Computed values

1. the reaction IrCp(CO)2* → IrCp(CO)* + CO* on Ir(211): RPBE//rev-vdW-DF2 (remark: a pose with a barely broken bond is lower; it probably has a faster way to split) activation barrier from the adsorbed reactant 0.02 eV
2. dissociation of adsorbed CH₂CH into CH₂C* and H* on Si-terminated Mo₅Si₃(110): r²SCAN+rVV10//rev-vdW-DF2 (remark: the same calculation in rev-vdW-DF2 missed its lab check; the barrier may be too low, as DFT didn't follow the whole path) activation barrier from the adsorbed reactant 0.77 eV
3. dissociation of adsorbed AlH₂F into AlH₂* and F* on Al-terminated RuAl(100): optB88-vdW//rev-vdW-DF2 (remark: the same calculation in rev-vdW-DF2 missed its lab check) activation barrier from the adsorbed reactant 0.77 eV, energy of the transition state relative to the gas-phase reactant -1.61 eV
4. reaction RuO(cymene)* → Ru(cymene)* + O* on Ru(0001), cymene: p-cymene: r²SCAN+rVV10//rev-vdW-DF2 (remark: the same calculation in rev-vdW-DF2 missed its lab check) activation barrier from the adsorbed reactant 0.18 eV
5. surface decomposition of SiBr₂N(CH₃)₂* to SiBrN(CH₃)₂* + Br* on the Si termination of TiSi₂(111) in the C54 phase: rev-vdW-DF2 (remark: this method missed its lab check) activation barrier from the adsorbed reactant 0.46 eV
6. O–P bond scission of PO* to O* + P* over the Si termination of NbSi₂(101̄2): r²SCAN+rVV10//rev-vdW-DF2 (remark: the same calculation in rev-vdW-DF2 missed its lab check) activation barrier from the adsorbed reactant 0.20 eV
7. bond scission in adsorbed Si₂Cl₆ to give 2 SiCl₃* on the Ni/Si-terminated surface of NiSi(111): RPBE//rev-vdW-DF2 (remark: only an estimate, as no saddle converged; the reactant is unbound in this method, so this means little) activation barrier from the adsorbed reactant 1.16 eV
8. fragmentation of surface-bound Sc(cyclo[CCHCHCHCH]) into Sc and cyclo[CCHCHCHCH] adsorbates on the (111) face of Al₃Sc (Al/Sc-terminated): RPBE//rev-vdW-DF2 (remark: the saddle has no imaginary mode on a rigid slab; the program warned about an electronic state; a much lower path may exist; DFT didn't follow the whole path) activation barrier from the adsorbed reactant 1.96 eV